Calculated properties

non-crystalline InGaZnO₄, In atom (with a share of the trapped electrons; neighbours O at 2.05, 2.22, 2.31, 2.32 and 2.47 Å; nearest metal In at 2.84 Å; 2.14 Å from the defect) at an O vacancy (charge 0; the missing O was bonded to 3 In and 1 Zn; nearest metals In at 1.3 Å, In at 2.1 Å, Zn at 2.2 Å, In at 2.9 Å and Ga at 3.0 Å) by r2SCAN (remark: not checked against measurements; a learned potential made the glass; with the core hole its sign may differ) → initial-state chemical shift of the In 1s binding energy from its mean in the defect-free film 0.36 eV, In 1s BE shift (initial state only, same atom, defective minus pristine) 0.45 eV
amorphous mixed oxide of indium, gallium and zinc in the atomic proportions 2:3:1, In atom (bonded to 5 O; 3.85 Å from the defect) at interstitial H (charge -1; as a hydroxyl; nearest metals Ga at 2.3 Å, Ga at 2.4 Å, Ga at 2.5 Å, In at 2.5 Å and In at 2.8 Å) by r2SCAN (remark: not checked against measurements; a learned potential made the glass; it may ionize in a larger cell; metals trap two of the electrons, and in HSE06 such forms are almost never as stable as charge +1; without the cell's charged background, about 0.2 eV higher per unit of positive charge; with the core hole its sign may differ) → initial-state chemical shift of the In 1s binding energy from its mean in the defect-free film -0.13 eV, In 1s BE shift (initial state only, same atom, defective minus pristine) -0.09 eV
amorphous mixed oxide of indium, gallium and zinc in the atomic proportions 2:1:2, In atom (bonded to 6 O; 3.44 Å from the defect) at an O vacancy (charge 0; the missing O was bonded to 1 In and 2 Ga; nearest metals Ga at 1.6 Å, Ga at 1.6 Å, In at 2.7 Å, Ga at 3.2 Å and Zn at 3.3 Å) by r2SCAN (remark: not checked against measurements; a learned potential made the glass; with the core hole its sign may differ) → initial-state chemical shift of the In 1s binding energy from its mean in the defect-free film -0.08 eV, In 1s BE shift (initial state only, same atom, defective minus pristine) -0.10 eV
amorphous mixed oxide of indium, gallium and zinc in the atomic proportions 3:1:1, In atom (bonded to 6 O; 3.09 Å from the defect) at interstitial H (charge -1; as a hydroxyl; nearest metals Zn at 2.3 Å, Zn at 2.5 Å, In at 2.5 Å, In at 2.8 Å and Ga at 3.0 Å) by r2SCAN (remark: not checked against measurements; a learned potential made the glass; metals trap two of the electrons, and in HSE06 such forms are almost never as stable as charge +1; includes a lasting rearrangement of the glass; without the cell's charged background, about 0.2 eV higher per unit of positive charge; with the core hole its sign may differ) → initial-state chemical shift of the In 1s binding energy from its mean in the defect-free film -0.03 eV, In 1s BE shift (initial state only, same atom, defective minus pristine) 0.05 eV